Simulation summary

According to r²SCAN, an O atom (bonded to 1 In, 1 Ga and 1 Zn at 1.90 to 2.10 Å) in amorphous multicomponent oxide with In, Ga and Zn cations in a mole ratio of 1:2:1 (pristine, quenched model 5) (remark: such values missed their lab check; a learned potential made the glass) has a ¹⁷O quadrupolar coupling constant C_Q of 4.62 MHz and a quadrupole asymmetry parameter η of 0.55. At the r²SCAN level, an O atom (bonded to 2 In, 1 Ga and 1 Zn at 1.86 to 2.54 Å) in amorphous In-Ga-Zn oxide (In:Ga:Zn = 4:1:1) (defect-free, quenched sample 7) (remark: such values missed their lab check; a learned potential made the glass) shows a ¹⁷O quadrupolar coupling constant C_Q of 3.03 MHz and a quadrupole asymmetry parameter η of 0.73. At the HSE06 on r2SCAN geometries level, an O atom (bonded to 3 In and 1 Ga at 1.92 to 2.31 Å) in amorphous multicomponent oxide with In, Ga and Zn cations in a mole ratio of 2:1:3 (pristine, quenched model 7) (remark: such values missed their lab check; a learned potential made the glass) shows a ¹⁷O quadrupolar coupling constant C_Q of 2.50 MHz. At the HSE06 on r2SCAN geometries level, an O atom (bonded to 2 In and 1 Ga; 3.46 Å from the defect) at interstitial H (charge -1; as a hydroxyl; nearest metals In at 2.6 Å, Ga at 2.7 Å, In at 2.8 Å, Ga at 2.8 Å and In at 2.8 Å) in amorphous multicomponent oxide with In, Ga and Zn cations in a mole ratio of 2:2:1 (remark: such values missed their lab check; a learned potential made the glass; metals trap two of the electrons, and in HSE06 such forms are almost never as stable as charge +1; includes a lasting rearrangement of the glass) shows a ¹⁷O quadrupolar coupling constant C_Q of 5.66 MHz. At the HSE06 on r2SCAN geometries level, an O atom (bonded to 2 Ga and 1 Zn; 3.96 Å from the defect) at interstitial H (charge +1; as a hydroxyl; nearest metals Ga at 2.4 Å, Zn at 2.6 Å, Ga at 2.7 Å, Zn at 2.9 Å and Ga at 3.1 Å) in amorphous GaZnO_x (Ga/Zn = 1/1) (remark: such values missed their lab check; a learned potential made the glass) shows a ¹⁷O quadrupolar coupling constant C_Q of 4.98 MHz. At the HSE06 on r2SCAN geometries level, an O atom (bonded to 1 In, 1 Ga and 1 Zn at 1.85 to 2.24 Å) in amorphous In-Ga-Zn oxide (In:Ga:Zn = 1:3:6) (defect-free, quenched sample 6) (remark: such values missed their lab check; a learned potential made the glass) shows a ¹⁷O quadrupolar coupling constant C_Q of 5.72 MHz. At the HSE06 on r2SCAN geometries level, an O atom (bonded to 2 Ga and 1 Zn; 3.34 Å from the defect) at interstitial H (charge -1; as a hydroxyl; nearest metals In at 2.4 Å, Zn at 2.4 Å, In at 2.5 Å, Ga at 2.6 Å and In at 3.1 Å) in amorphous multicomponent oxide with In, Ga and Zn cations in a mole ratio of 3:2:1 (remark: such values missed their lab check; a learned potential made the glass; metals trap two of the electrons, and in HSE06 such forms are almost never as stable as charge +1) shows a ¹⁷O quadrupolar coupling constant C_Q of 5.19 MHz. According to r²SCAN, an O atom (bonded to 3 In; 3.15 Å from the defect) at an O vacancy holding two H (charge 0; as two H on metals; the missing O was bonded to 4 In; nearest metals In at 2.2 Å, In at 2.2 Å, In at 2.3 Å, In at 2.4 Å and Ga at 3.7 Å) in amorphous InGaO_x (In/Ga = 2/1) (remark: such values missed their lab check; a learned potential made the glass) has a ¹⁷O quadrupolar coupling constant C_Q of 5.68 MHz and a quadrupole asymmetry parameter η of 0.32. According to r²SCAN, an O atom (bonded to 1 Ga and 2 Zn; 3.01 Å from the defect) at an O vacancy holding one H (charge +1; as H on metal; the missing O was bonded to 1 Ga and 3 Zn; nearest metals Zn at 1.7 Å, Zn at 2.1 Å, Zn at 2.2 Å, Ga at 3.0 Å and Zn at 3.4 Å) in amorphous GaZnO_x (Ga/Zn = 1/5) (remark: such values missed their lab check; a learned potential made the glass) has a ¹⁷O quadrupolar coupling constant C_Q of -4.63 MHz and a quadrupole asymmetry parameter η of 0.78. At the LAK on r2SCAN geometries level, an O atom (bonded to 2 In and 1 Zn; to 2 In and 2 Zn without the defect; 3.76 Å from the defect) at interstitial H (charge +1; as a hydroxyl; nearest metals Zn at 2.3 Å, Zn at 2.4 Å, Ga at 2.8 Å, Zn at 3.1 Å and Ga at 3.2 Å) in amorphous multicomponent oxide with In, Ga and Zn cations in a mole ratio of 1:1:2 (remark: such values missed their lab check; a learned potential made the glass) shows a ¹⁷O quadrupolar coupling constant C_Q of -2.37 MHz. At the LAK on r2SCAN geometries level, an O atom (bonded to 3 In and 1 Zn; to 2 In and 1 Zn without the defect; 3.60 Å from the defect) at an O vacancy with one H 2.3 Å away (charge -1; as H on metal; the missing O was bonded to 1 In and 3 Zn; the metals nearest to the vacant site are In at 1.9 Å, Zn at 2.0 Å, Zn at 2.2 Å, Zn at 2.2 Å and In at 3.0 Å) in amorphous InZnO_x (In/Zn = 1/1) (remark: such values missed their lab check; a learned potential made the glass; it may ionize in a larger cell; metals trap two of the electrons, and in HSE06 such forms are almost never as stable as charge +1) shows a ¹⁷O quadrupolar coupling constant C_Q of 2.38 MHz. According to r²SCAN, an O atom (bonded to 2 In and 1 Ga at 1.81 to 2.20 Å) in amorphous InGaZnO4 (cooled at 3 K/ps) (defect-free, quenched sample 6) (remark: such values missed their lab check; a learned potential made the glass) has a ¹⁷O quadrupolar coupling constant C_Q of 5.47 MHz and a quadrupole asymmetry parameter η of 0.15. At the HSE06 on r2SCAN geometries level, an O atom (bonded to 3 Ga; 3.51 Å from the defect) at interstitial H (charge +1; as a hydroxyl; nearest metals Ga at 2.4 Å, Ga at 2.5 Å, Ga at 2.6 Å, Ga at 3.0 Å and Ga at 3.4 Å) in amorphous InGaO_x (In/Ga = 1/5) (remark: such values missed their lab check; a learned potential made the glass) shows a ¹⁷O quadrupolar coupling constant C_Q of 4.59 MHz. According to r²SCAN, an O atom (bonded to 2 In and 2 Zn at 1.96 to 2.19 Å) in amorphous multicomponent oxide with In, Ga and Zn cations in a mole ratio of 1:1:4 (pristine, quenched model 5) (remark: such values missed their lab check; a learned potential made the glass) has a ¹⁷O quadrupolar coupling constant C_Q of -1.78 MHz and a quadrupole asymmetry parameter η of 0.28. According to LAK on r2SCAN geometries, an O atom (neighbours In at 2.17 Å (which has 5 O), In at 2.20 Å (5 O), In at 2.29 Å (5 O), In at 2.45 Å (5 O); 2.4 Å from the defect) at an O vacancy (charge +2; the missing O was bonded to 3 In; nearest metals In at 2.5 Å, In at 2.6 Å, In at 2.6 Å, In at 3.4 Å and In at 3.4 Å) in amorphous InZnO_x (In/Zn = 5/1) (remark: such values missed their lab check; a learned potential made the glass) has a ¹⁷O quadrupolar coupling constant C_Q of 2.44 MHz and a quadrupole asymmetry parameter η of 0.47. According to LAK on r2SCAN geometries, an O atom (bonded to 2 Ga and 1 Zn; 3.76 Å from the defect) at interstitial H (charge +1; as a hydroxyl; nearest metals Ga at 2.5 Å, Ga at 2.5 Å, Ga at 2.8 Å, Zn at 3.1 Å and Zn at 3.3 Å) in amorphous Ga-Zn oxide (Ga:Zn = 5:1) (remark: such values missed their lab check; a learned potential made the glass) has a ¹⁷O quadrupolar coupling constant C_Q of 6.56 MHz.